DFT results

With r2SCAN meta-GGA, we obtain for neutral boron at an interstitial site (B(i)) in intermetallic ScZrCu10 (space group #47) (supercell size: 24 atoms, reference: pure elements) a defect formation energy of 0.53 eV.
With MACE-MPA-0+D3(BJ) (machine-learned potential), we obtain for ordered Sc0.8Ga0.2N (space group #71) an energy of formation of -1.71 eV/atom.
Calculations on Ag substituting for Ir (site 1 of 3) in La2ScIr4Sb3 (space group C222) (1 in 12) with r2SCAN+rVV10 (remark: doubtful: it includes the strain energy of another functional's geometry) yield a substitution energy of 0.74 eV.
Calculations on a (100) slab of LaIrRhSnP (space group #129) (8.2-Å-thick slab) with HSE06 hybrid DFT yield a work function of 3.95 eV.
With r2SCAN+D3(BJ), we obtain for Hf2Sn3S4Se6 (space group #156) a lattice constant a of 3.737 Å and a lattice constant c of 30.55 Å.
Calculations on the mercury lead telluride HgPb3Te4 (space group #221) with DFT (PBEsol) (remark: doubtful: the cell and its end members may not have kept one structure) yield an energy of mixing from PbTe and HgTe in the Fm-3m structure of 35.95 meV/atom.
With DFT (PBEsol), we obtain for intermetallic Mg3La4Co2 (space group #10) a bulk modulus of 39 GPa.
With HSE06 hybrid DFT, we obtain for Sc2S3 (space group R-3c) a lattice constant a of 6.453 Å and a lattice constant c of 17.56 Å.
With OFR2, we obtain for a gallium-for-ruthenium substitution (Ga(Ru)) in intermetallic Ru2Al3 (space group #139) (1 out of 18) a density of states within about 0.4 eV of the Fermi level of 0.263 states/eV per atom.
Calculations on a zinc-for-indium substitution (Zn(In)) (next to 3 P and 1 Sb) in In2Al4P3Sb3 (space group #156) (1 out of 8) with r2SCAN0 yield a theoretical widest gap near the Fermi level of 0.528 eV and a theoretical gap between filled and empty levels of 0.000 eV.
Calculations on a (110) slab of intermetallic Fe2Co (space group #139) (7.9-Å-thick slab) with HSE12s (remark: doubtful: the cells may be in different spin or electronic states, so their differences needn't come from the stated change) yield a work function of 4.44 eV.
In experiments on SiC (phase not stated), the shear modulus is 181 GPa (sublimed, 3.157 g/cm3) and the Young's modulus is 400 GPa (fibre). Calculations on 2H-SiC with DFT (PBEsol) yield a shear modulus (Hill average) of 183.0 GPa, a Young's modulus (Hill average) of 431.4 GPa, an elastic constant C11 of 502.1 GPa, an elastic constant C12 of 112.5 GPa, an elastic constant C13 of 59.54 GPa and an elastic constant C33 of 544.5 GPa.